Calculated properties

Compound	Symmetry	System	Method	Computed electronic band gap [eV]
hexagonal Mg3Y3Au2Cu(10-10) surface	P-62m	thickness t = 19.6 Å	PBEsol	0.00
rhombohedral AuSn2Sb	R3m	-	HSEsol	0.00